Simulation summary

PtNiCu2 (space group Pmm2, orthorhombic), (110) facet, 8.5-Å-thick slab; PBE; density of states within about 0.2 eV of the Fermi level 1.079 states/eV per atom
MgPb (space group P4/mmm, tetragonal), (110) facet, 10.4-Å-thick slab; PBEsol; density of states within about 0.2 eV of the Fermi level 0.486 states/eV per atom
Mg2Zn (space group C2/c), (001) surface, 12.4 Å film; LDA; density of states within about 0.2 eV of the Fermi level 0.331 states/eV per atom
dimanganese antimonide (space group P4/nmm, tetragonal); RPBE (remark: not the ground state); density of states within about 0.2 eV of the Fermi level 0.836 states/eV per atom; spin polarisation near the Fermi level -28.88 %; largest spin moment on one atom 3.055 μB [experiment: ordered moment 2.13 μB (Cu2Sb type, for Mn, site M(I))]
PdNiSn2 (space group Pmn2_1, orthorhombic), (100) facet, 3.9-Å-thick slab; PBEsol; density of states within about 0.2 eV of the Fermi level 0.786 states/eV per atom
MnNi4 (space group I4/mmm, tetragonal), (110) facet, 6.9-Å-thick slab; vdW-DF (remark: doubtful); density of states within about 0.2 eV of the Fermi level 1.970 states/eV per atom
HgSnSe3 (space group P3m1, trigonal), atomically thin sheet, 3 layers thick; PBE+D3(BJ); density of states within about 0.2 eV of the Fermi level 0.463 states/eV per atom
HfNbC2 (space group R-3m), (11-20) surface, 4.8 Å film; rev-vdW-DF2; density of states within about 0.2 eV of the Fermi level 0.580 states/eV per atom
orthorhombic platinum monosilicide, (100) facet, 11.3-Å-thick slab; PBE; density of states within about 0.2 eV of the Fermi level 0.290 states/eV per atom
NaNiSe2 (space group C2/c, monoclinic), (001) facet, 7.3-Å-thick slab; PBE; density of states within about 0.2 eV of the Fermi level 0.683 states/eV per atom
TaRu2Al (space group P4/mmm, tetragonal), (110) facet, 8.8-Å-thick slab; PBEsol; density of states within about 0.2 eV of the Fermi level 0.598 states/eV per atom
MoCrC2 (space group P-3m1, trigonal); revPBE; density of states within about 0.2 eV of the Fermi level 0.447 states/eV per atom; mean Fermi velocity 2.935 10⁵ m/s
SnPbSi3CGe4 (space group Cm), (010) surface, 5.8 Å film; PW91; density of states within about 0.2 eV of the Fermi level 0.420 states/eV per atom
RuFe2 (space group Fmmm), (001) surface, 12.4 Å film; PBE; density of states within about 0.2 eV of the Fermi level 1.217 states/eV per atom; spin polarisation near the Fermi level 5.07 %; largest spin moment on one atom 2.802 μB
Fe2CoNi (space group Cmcm, orthorhombic), (001) facet, 4.0-Å-thick slab; PBEsol; density of states within about 0.2 eV of the Fermi level 0.822 states/eV per atom; spin polarisation near the Fermi level -63.16 %; largest spin moment on one atom 2.844 μB
rutile VO2 (space group P42/mnm), (100) surface, 6.8 Å film; LDA; density of states within about 0.2 eV of the Fermi level 0.480 states/eV per atom; spin polarisation near the Fermi level 39.93 %; largest spin moment on one atom 0.811 μB
GeSi3 (space group C2), (100) surface, 13.5 Å film, hydrogen-capped; PBEsol (remark: doubtful); density of states within about 0.2 eV of the Fermi level 0.036 states/eV per atom
MnP-type PdSi (space group Pnma), (100) surface, 11.2 Å film; r2SCAN; density of states within about 0.2 eV of the Fermi level 0.397 states/eV per atom
Fe6SSe5 (space group Pm, monoclinic), atomically thin sheet, 1 ML; rev-vdW-DF2 (remark: doubtful); density of states within about 0.2 eV of the Fermi level 0.673 states/eV per atom
elemental thallium (space group P6_3/mmc, hexagonal), (0001) facet, 5.6-Å-thick slab; PBEsol; density of states within about 0.2 eV of the Fermi level 0.936 states/eV per atom
copper indium oxide (space group P3m1, trigonal), (11-20) facet, 5.1-Å-thick slab; r2SCAN+SOC; density of states within about 0.2 eV of the Fermi level 0.511 states/eV per atom
distrontium nitride (space group R-3m, rhombohedral), (11-20) facet, 3.8-Å-thick slab; r2SCAN (remark: doubtful); density of states within about 0.2 eV of the Fermi level 0.339 states/eV per atom
BaZrPI (space group R3m, rhombohedral), (11-20) facet, 6.1-Å-thick slab; PBEsol; density of states within about 0.2 eV of the Fermi level 0.693 states/eV per atom
TiIrSi2 (space group P2_1/m, monoclinic); PBEsol; density of states within about 0.2 eV of the Fermi level 0.535 states/eV per atom
orthorhombic nickel monosilicide (space group Pnma, orthorhombic), (100) facet, 5.1-Å-thick slab; LDA; density of states within about 0.2 eV of the Fermi level 0.750 states/eV per atom
Ti2NBr (space group P-6m2); RPBE; density of states within about 0.2 eV of the Fermi level 0.637 states/eV per atom; mean Fermi velocity 2.523 10⁵ m/s
FeB-type hafnium monosilicide, (010) facet, 7.6-Å-thick slab; PBE; density of states within about 0.2 eV of the Fermi level 0.482 states/eV per atom
MnP-type ZrTe (space group Pnma), (100) surface, 3.7 Å film; optB88-vdW; density of states within about 0.2 eV of the Fermi level 1.639 states/eV per atom
TiNbRu2 (space group P4/mmm, tetragonal), (110) facet, 8.6-Å-thick slab; PBEsol; density of states within about 0.2 eV of the Fermi level 0.719 states/eV per atom
hcp Sc (space group P63/mmc), (0001) surface, 5.1 Å film; PBEsol; density of states within about 0.2 eV of the Fermi level 2.982 states/eV per atom
CoAl6 (space group I4/mmm, tetragonal), (100) facet, 5.6-Å-thick slab; optB88-vdW; density of states within about 0.2 eV of the Fermi level 0.489 states/eV per atom
hexagonal close-packed elemental manganese, (0001) facet, 8.0-Å-thick slab; PBEsol (remark: doubtful); density of states within about 0.2 eV of the Fermi level 0.995 states/eV per atom